## vanadium(III) nitride in P-6m2, No. 187, K solute, chemical potentials bounded by the elemental phases or spontaneous vacancy formation, competing compounds not considered
optB86b-vdW on r2SCAN geometries results
remark: the same calculation in r2SCAN missed its lab check; a structure wasn't relaxed in its final electronic state; this route is in doubt
activation energy for V-vacancy-mediated diffusion at equilibrium under V-rich conditions, referenced to the most stable site: 6.47 eV
equilibrium activation energy for diffusion by the V vacancy mechanism, relative to its most stable site (N-rich limit): 3.73 eV